DFT results

According to GGA-PBE, BaAl2HfO6 (#123) (P = 6 GPa) has a lattice parameter a of 3.730 Å, a cell length c of 7.429 Å, a calculated density of 7.482 g cm⁻³, an average nearest-neighbor distance of 1.991 Å and a mean Ba-site bond distance (CN = 12) of 2.773 Å.